crystal & space group & functional & incompressibility [GPa] \\
\hline
CaYHfCu4Ge4 & Imm2 & r²SCAN & 107 \\